crystal & space group & functional & remark & lowest photon energy with direct absorption coefficient α_dir ≥ 1 μm⁻¹ [eV] & calculated offset of the absorption onset above the band gap [eV] & lowest photon energy with direct absorption coefficient α_dir ≥ 10 μm⁻¹ [eV] & direct-transition absorption coefficient α(589 nm) [per μm] & maximum theoretical PV efficiency for a 0.5-micrometer-thick absorber (direct absorption only) [%] \\
\hline
NdHoH2Cl4 & P-6m2 & r2SCAN+rVV10 shifted to the HSE06 gap & 4f levels left out & 5.10 & 0.00 & 5.54 & 0.00 & 0.0 \\
triclinic Yb₂(C₂O₄)(HPO₃)₂·4H₂O & P1̄ & r2SCAN shifted to the HSE06 gap & - & 4.74 & 0.07 & 8.66 & 0.00 & 0.0 \\
trigonal Rb₃I₂Br & P3̄m1 & r2SCAN shifted to the HSE06 gap + spin-orbit coupling & - & 4.67 & 0.10 & 5.71 & 0.00 & 0.0 \\
rhombohedral CoMg₂F₆ & R3 & r2SCAN+U shifted to the HSE06 gap & - & 6.38 & 1.11 & 8.81 & 0.00 & 0.0 \\
trigonal NpScSrO₆ & P3̄1c & r2SCAN shifted to the HSE06 gap & - & 3.26 & 0.13 & 4.16 & 0.00 & 2.0 \\
monoclinic CsHB₂P₂O₉ & P2₁/c & r2SCAN shifted to the HSE06 gap & - & 8.87 & 0.96 & 9.74 & 0.00 & 0.0 \\
trigonal TiZr₂Ba₃O₉ & P3̄m1 & r2SCAN shifted to the HSE06 gap & - & 4.31 & 0.25 & 4.64 & 0.00 & 0.0 \\
orthorhombic KGaSe₂O₆ & Pnma & r2SCAN shifted to the HSE06 gap & - & 5.31 & 0.18 & 5.82 & 0.00 & 0.0 \\
monoclinic KHTeOF₄ & P2₁ & r2SCAN shifted to the HSE06 gap & - & 6.98 & 0.21 & 7.03 & 0.00 & 0.0 \\
monoclinic ThCaRb₂S₄ & P2/m & r2SCAN+rVV10 shifted to the HSE06 gap & - & 3.72 & 0.53 & 4.13 & 0.00 & 0.9 \\
AgNb4O9(AsO4) & Cmcm & r2SCAN shifted to the HSE06 gap & - & 4.10 & 0.21 & 4.72 & 0.00 & 0.0 \\
triclinic C₂₇H₂₄FeN₂ & P1 & r2SCAN+rVV10 shifted to the HSE06 gap & - & 3.59 & 0.06 & 4.20 & 0.00 & 0.6 \\